Calculated properties

DFT-r2SCAN predicts that rock-salt CrC (-2% isotropic strain within the (001) plane) has a calculated band gap of 0.00 eV.
DFT-r2SCAN gives Pb2Zn2STe3 (space group #160) an enthalpy of formation of -0.41 eV atom⁻¹.
DFT-PBEsol gives CoNiGe2 (space group #11) an enthalpy of formation of -0.23 eV atom⁻¹.
DFT-PBEsol predicts that In3B2PAs4 (space group #44) has a near-Fermi-level density of states (DOS, window half-width ≈ 0.2 eV) of 0.084 states/eV per atom.
DFT-PBEsol predicts that Nb2TiVO8 (space group #65) has an average volume per atom of 10.9 Å^3/atom.
DFT-PBEsol predicts that V (space group #223) has a K_0 of 196 GPa. Measurements on V (Im-3m) find a bulk modulus of 158 GPa.
DFT (LDA) gives SrSbAsO6 (space group #162) an average volume per atom of 13.2 Å^3/atom.
DFT-r2SCAN predicts that Cs2AuAs (space group Cmcm) has a hole effective mass (harmonic mean over directions) of 0.982 m_e, an arithmetic mean of the Voigt and Reuss shear moduli of 5.81 GPa, an isotropic Young's modulus in the Voigt–Reuss–Hill (VRH) scheme of 15.70 GPa, a ν_H of 0.352 and a polycrystalline longitudinal sound velocity of 2.057 km s⁻¹.
DFT-r2SCAN predicts that BaPtO3 (space group #194) (with the lattice vectors of BaNiO3) (remark: doubtful) has a CBM effective mass of 1.10 m_e.
PET-MAD-S 1.6 (machine-learned potential) predicts that La2Zn2Cu (space group C2/m) (remark: doubtful: it relaxed to a cell whose proportions differ from the given one's by over 8%) has an arithmetic mean of the Voigt and Reuss shear moduli of 15.00 GPa, an isotropic Young's modulus in the Voigt–Reuss–Hill (VRH) scheme of 40.79 GPa, a ν_H of 0.360, a polycrystalline longitudinal sound velocity of 3.180 km s⁻¹, a transverse acoustic velocity v_T in polycrystalline form of 1.488 km s⁻¹ and a Debye temperature from elastic constants of 175.0 K.
PET-OMAD-S (machine-learned potential) predicts that AlGaV2O8 (space group #2) has an average volume per atom of 9.5 Å^3/atom.
DFT-r2SCAN gives Nb2FeCo2 (space group Immm) a magnetic moment per atom of 0.62 Bohr magnetons per atom.